According to RPBE//rev-vdW-DF2, the reaction Cu(acac)2(g) + Zn(C2H5)2(g) → Cu(s) + Zn(g) + Hacac(g) + CH3C(CH2)OH(g) + CH2CO(g) + 2 C2H4(g) (Hacac: acetylacetone (enol), acac: acetylacetonate) (remark: this method missed its lab check, putting depositions too far uphill) has an electronic energy change of the reaction, ΔE of 2.18 eV, a thermodynamic driving force as ΔG of reaction at 200 °C, each gas at 1 bar of -0.86 eV, a thermodynamic driving force as ΔG of reaction at 300 °C, each gas at 1 bar of -1.44 eV and a thermodynamic driving force as ΔG of reaction at 400 °C, each gas at 1 bar of -2.01 eV.

According to r²SCAN on HSE06 geometries, Mg on Si's site next to interstitial C in 4H-SiC (P63mc) (4H polytype, charge +1, spin 1/2, on the quasi-cubic site of Si, about Cs symmetry, nucleus: C with 4 Si at 1.87 to 1.90 Å, 4.27 Å from the atom with the most spin, mean of 2 alike) (remark: in a test radical the isotropic part was over 25% off the all-electron value) has an isotropic ¹³C hyperfine coupling constant of 12.0 MHz and a dipolar ¹³C hyperfine coupling constant T (A∥ = a_iso + 2T) of 1.76 MHz.

At the PBEsol (partly with r²SCAN force constants) + T-matrix level, lithium in an interstitial position in zinc-blende indium(III) phosphide (q = +1) (remark: not checked against measurements; the defect's scattering is probably a little low; a charged defect's resonance can depend on the cell's size) shows a lowest phonon resonance frequency (sharp or broad resonance) in the scattering phase shifts of 2.7 THz.

At the DD-PBE0 level, interstitial oxygen in amorphous InGaZnO4 (site where it relaxes to a peroxide ion in the 0 charge state, with one O coordinated to Ga at 1.95 and 2.16 Å and the other to Zn at 1.99 Å and Ga at 2.03 Å) (remark: a learned potential made the glass; not checked against measurements, and a related check on crystals missed; a single hole may be bound too weakly; one site in one model; includes a lasting rearrangement of the glass) shows a (−2/−1) double acceptor level below the conduction band of 1.85 eV and a (−2/−1) double acceptor level above the valence band of 1.75 eV.

According to HISS + transition-state theory with a kT/h prefactor, a Si dangling bond (backed by two Si and one O) near the interface of HfO2 on Si(001) (0.6 Å into the Si from interface 2, the lower (001) face of Si against HfO2, total charge 0, reaction: Si-H + H2O → Si-OH + H2) (remark: one path at one site in one model; more than one step, with one saddle converged; not checked against measurements) has a log10 of the ZPE-corrected forward rate constant in s⁻¹ at 125 °C of -9.6, a log10 of the ZPE-corrected forward rate constant in s⁻¹ at 400 °C of -0.2, a log10 of the ZPE-corrected reverse rate constant in s⁻¹ at 125 °C of -21.2 and a log10 of the ZPE-corrected reverse rate constant in s⁻¹ at 400 °C of -7.0.

At the r²SCAN+rVV10 level, zinc incorporated on the antimony sublattice in BiSbTe3 (P2/m) (chemically ordered alloy) shows a zinc Bader net charge at a total defect charge of -1 of 0.56 e.

According to optB88-vdW//rev-vdW-DF2, the reaction (Cp)* → cyclo[CCHCHCHCH]* + H* on Si-terminated HfSi(210) (axes b < c < a) (remark: not checked against measurements) has a ΔE_rxn (species adsorbed separately) of 0.13 eV.

At the HSE06 on r²SCAN geometries level, an O atom (bonded to 4 In at 2.12 to 2.40 Å) in In-Ga-Zn oxide (amorphous, 4:1:1 metal atomic ratio) (defect-free, melt-quenched sample 5) (remark: such values missed their lab check; a learned potential made the glass) shows a ¹⁷O quadrupolar coupling constant C_Q of -3.58 MHz.